First-principles data

face-centered cubic Rh, (001) surface plane, film thickness 17.2 Å by DFT (LDA) → near-Fermi-level density of states (DOS, window half-width ≈ 0.2 eV) 1.472 states/eV per atom
L12 Fe3Ni in Pm-3m, (111) surface plane, film thickness 6.0 Å by DFT-PBEsol → near-Fermi-level density of states (DOS, window half-width ≈ 0.2 eV) 1.170 states/eV per atom, spin polarisation of the electronic states near the Fermi level -53.59 %, maximum site-projected spin moment 2.654 μB
ordered FeGe0.5Si0.5 in P21 by DFT-PBEsol → near-Fermi-level density of states (DOS, window half-width ≈ 0.2 eV) 0.899 states/eV per atom, spin polarisation of the electronic states near the Fermi level -47.15 %, maximum site-projected spin moment 1.019 μB
Ta3B2, film with its surfaces parallel to the (100) planes, approximately 9 Å thick, with Mo on the outermost Ta sites by DFT-r2SCAN → near-Fermi-level density of states (DOS, window half-width ≈ 0.2 eV) 0.527 states/eV per atom
Al in Fm-3m, (111) surface, 7.0 Å film by DFT (LDA) (remark: doubtful) → near-Fermi-level density of states (DOS, window half-width ≈ 0.2 eV) 0.350 states/eV per atom
HfCoNiSi2 in I-4m2 by DFT-PBE → near-Fermi-level density of states (DOS, window half-width ≈ 0.2 eV) 0.586 states/eV per atom, spin polarisation of the electronic states near the Fermi level 3.24 %, GH 88.67 GPa, Young's modulus (Voigt–Reuss–Hill average) 228.0 GPa, elastic stiffness constant C11 263.9 GPa, elastic stiffness constant C12 109.2 GPa
W2Mo in P-3m1, (10-10) surface plane, film thickness 15.4 Å by DFT-PBE → near-Fermi-level density of states (DOS, window half-width ≈ 0.2 eV) 0.591 states/eV per atom
MoNiSi in F-43m, (110) surface plane, film thickness 4.0 Å by DFT-PBE → near-Fermi-level density of states (DOS, window half-width ≈ 0.2 eV) 0.730 states/eV per atom, maximum site-projected spin moment 0.000 μB
TaVC2 in P4/mmm, (110) surface plane, film thickness 6.5 Å by revPBE+SOC → near-Fermi-level density of states (DOS, window half-width ≈ 0.2 eV) 0.620 states/eV per atom
HfZrN in Cmmm by AM05 → near-Fermi-level density of states (DOS, window half-width ≈ 0.2 eV) 0.463 states/eV per atom
NiB in Cmcm, (001) surface, 5.9 Å film by DFT-PBEsol → near-Fermi-level density of states (DOS, window half-width ≈ 0.2 eV) 0.323 states/eV per atom
CoFe, film with its surfaces parallel to the (110) planes, approximately 8 Å thick by WC → near-Fermi-level density of states (DOS, window half-width ≈ 0.2 eV) 0.701 states/eV per atom, spin polarisation of the electronic states near the Fermi level -55.47 %, maximum site-projected spin moment 2.884 μB
HfZr2N3 in I4/mmm by DFT-PBE → near-Fermi-level density of states (DOS, window half-width ≈ 0.2 eV) 0.320 states/eV per atom
NbS2 in P63/mmc by DFT (LDA) → near-Fermi-level density of states (DOS, window half-width ≈ 0.2 eV) 0.840 states/eV per atom
IrO2 in P42/mnm, (100) surface plane, film thickness 17.9 Å by optB86b-vdW → near-Fermi-level density of states (DOS, window half-width ≈ 0.2 eV) 0.663 states/eV per atom
PtNiSi2 in Pmn21 by DFT-PBEsol → near-Fermi-level density of states (DOS, window half-width ≈ 0.2 eV) 0.269 states/eV per atom
FePt, film with its surfaces parallel to the (110) planes, approximately 8 Å thick, with Ni on the outermost Fe sites by DFT-PBE → near-Fermi-level density of states (DOS, window half-width ≈ 0.2 eV) 0.848 states/eV per atom, spin polarisation of the electronic states near the Fermi level -24.60 %, maximum site-projected spin moment 3.012 μB
NiAl, film with its surfaces parallel to the (110) planes, approximately 10 Å thick by DFT-PBEsol → near-Fermi-level density of states (DOS, window half-width ≈ 0.2 eV) 0.493 states/eV per atom
Zr2CN in R-3m by DFT (LDA) → near-Fermi-level density of states (DOS, window half-width ≈ 0.2 eV) 0.253 states/eV per atom, mean Fermi velocity ⟨vF⟩ 8.129 10⁵ m/s
1T-PtSSe by DFT-PBE (remark: doubtful) → near-Fermi-level density of states (DOS, window half-width ≈ 0.2 eV) 0.151 states/eV per atom
RuCoGeSi in P21, (100) surface, 4.6 Å film by DFT-PBEsol → near-Fermi-level density of states (DOS, window half-width ≈ 0.2 eV) 0.973 states/eV per atom, spin polarisation of the electronic states near the Fermi level -23.35 %, maximum site-projected spin moment 0.471 μB
TiCrAlC in P-3m1, (10-10) surface plane, film thickness 10.3 Å by DFT-PBEsol (remark: doubtful) → near-Fermi-level density of states (DOS, window half-width ≈ 0.2 eV) 0.899 states/eV per atom
CoPt2Ni in Pmmm by LDA (VWN) → near-Fermi-level density of states (DOS, window half-width ≈ 0.2 eV) 1.234 states/eV per atom, mean Fermi velocity ⟨vF⟩ 3.071 10⁵ m/s, spin polarisation of the electronic states near the Fermi level -39.61 %, maximum site-projected spin moment 1.854 μB
Cr2CO in P-6m2 by revPBE (remark: doubtful) → near-Fermi-level density of states (DOS, window half-width ≈ 0.2 eV) 0.785 states/eV per atom, mean Fermi velocity ⟨vF⟩ 3.469 10⁵ m/s